[LAK on r2SCAN geometries] amorphous In-Ga-Zn-O (In:Ga:Zn = 2:1:2), O atom (bonded to 3 In and 1 Zn; 2.45 Å from the defect) at an O vacancy with one H 2.1 Å away (charge -1; as H on metal; the missing O was bonded to 3 In and 1 Zn; the metals nearest to the vacant site are Zn at 1.7 Å, In at 1.7 Å, In at 2.1 Å, In at 2.6 Å and Zn at 3.6 Å) (remark: such values missed their lab check; a learned potential made the glass; it may ionize in a larger cell; metals trap two of the electrons, and in HSE06 such forms are almost never as stable as charge +1): ¹⁷O quadrupolar coupling constant C_Q = -2.08 MHz
[HSE06 on r2SCAN geometries] amorphous indium-zinc oxide (5:1 In:Zn), O atom (bonded to 3 In and 1 Zn at 2.11 to 2.39 Å), pristine structure from quench run 5 (remark: such values missed their lab check; a learned potential made the glass): ¹⁷O quadrupolar coupling constant C_Q = -3.09 MHz
[HSE06 on r2SCAN geometries] amorphous In-Ga oxide (In:Ga = 2:1), O atom (bonded to 3 In and 1 Ga at 1.90 to 2.26 Å), defect-free, quenched sample 6 (remark: such values missed their lab check; a learned potential made the glass): ¹⁷O quadrupolar coupling constant C_Q = 2.01 MHz
[HSE06 on r2SCAN geometries] amorphous In-Ga-Zn-O (In:Ga:Zn = 1:4:1), O atom (bonded to 3 In at 2.03 to 2.22 Å), pristine structure from quench run 4 (remark: such values missed their lab check; a learned potential made the glass): ¹⁷O quadrupolar coupling constant C_Q = 4.05 MHz
[LAK on r2SCAN geometries] amorphous In-Ga-Zn oxide (In:Ga:Zn = 1:3:2), O atom (bonded to 1 In, 1 Ga and 1 Zn; 1.61 Å from the defect) at interstitial H (charge -1; as a hydroxyl; nearest metals Ga at 2.5 Å, Zn at 2.5 Å, Zn at 2.6 Å, Ga at 2.7 Å and In at 2.9 Å) (remark: such values missed their lab check; a learned potential made the glass; metals trap two of the electrons, and in HSE06 such forms are almost never as stable as charge +1; includes a lasting rearrangement of the glass): ¹⁷O quadrupolar coupling constant C_Q = 3.50 MHz
[LAK on r2SCAN geometries] amorphous In-Ga-Zn-O (In:Ga:Zn = 5:1:6), O atom (neighbours Zn at 2.01 Å (which has 4 O), In at 2.09 Å (4 O), In at 2.24 Å (5 O), In at 2.30 Å (6 O); 2.6 Å from the defect) at an O vacancy holding one H (charge +1; as H on metal; the missing O was bonded to 3 In and 1 Zn; nearest metals Zn at 2.0 Å, In at 2.3 Å, In at 2.4 Å, In at 2.8 Å and In at 2.8 Å) (remark: such values missed their lab check; a learned potential made the glass): ¹⁷O quadrupolar coupling constant C_Q = 3.01 MHz, asymmetry parameter η of the electric field gradient tensor = 0.76
[r2SCAN] amorphous indium-zinc oxide (1:2 In:Zn), O atom (bonded to 1 In and 3 Zn at 1.94 to 2.13 Å), pristine structure from quench run 3 (remark: such values missed their lab check; a learned potential made the glass): ¹⁷O quadrupolar coupling constant C_Q = -1.29 MHz, asymmetry parameter η of the electric field gradient tensor = 0.63
[HSE06 on r2SCAN geometries] amorphous In-Ga-Zn-O (In:Ga:Zn = 2:1:3), O atom (bonded to 2 In, 1 Ga and 1 Zn at 1.85 to 2.50 Å), pristine structure from quench run 4 (remark: such values missed their lab check; a learned potential made the glass; the sign means little, as η is near 1): ¹⁷O quadrupolar coupling constant C_Q = 4.13 MHz
[r2SCAN] amorphous In-Ga-Zn-O (In:Ga:Zn = 2:1:1), O atom (bonded to 2 In and 1 Ga; 2.91 Å from the defect) at an O vacancy (charge 0; the missing O was bonded to 1 In and 2 Ga; nearest metals In at 1.6 Å, Ga at 1.7 Å, Ga at 2.2 Å, Zn at 3.4 Å and Zn at 3.5 Å) (remark: such values missed their lab check; a learned potential made the glass): ¹⁷O quadrupolar coupling constant C_Q = 5.06 MHz, asymmetry parameter η of the electric field gradient tensor = 0.22
[HSE06 on r2SCAN geometries] amorphous gallium-zinc oxide (1:2 Ga:Zn), O atom (bonded to 1 Ga and 2 Zn; to 1 Ga and 3 Zn without the defect; 3.45 Å from the defect) at interstitial H (charge -1; as a hydroxyl; nearest metals Zn at 2.2 Å, Zn at 2.4 Å, Zn at 2.4 Å, Zn at 2.5 Å and Zn at 2.6 Å) (remark: such values missed their lab check; a learned potential made the glass; metals trap two of the electrons, and in HSE06 such forms are almost never as stable as charge +1; includes a lasting rearrangement of the glass; the sign means little, as η is near 1): ¹⁷O quadrupolar coupling constant C_Q = 4.15 MHz
[HSE06 on r2SCAN geometries] amorphous gallium-zinc oxide (5:1 Ga:Zn), O atom (bonded to 3 Ga; 2.74 Å from the defect) at interstitial H (charge +1; as a hydroxyl; nearest metals Ga at 2.3 Å, Ga at 2.4 Å, Ga at 2.7 Å, Ga at 2.9 Å and Ga at 3.1 Å) (remark: such values missed their lab check; a learned potential made the glass): ¹⁷O quadrupolar coupling constant C_Q = 5.46 MHz
[HSE06 on r2SCAN geometries] amorphous In2O3, O atom (bonded to 3 In at 1.99 to 2.11 Å), defect-free, quenched sample 7 (remark: such values missed their lab check; a learned potential made the glass): ¹⁷O quadrupolar coupling constant C_Q = 5.94 MHz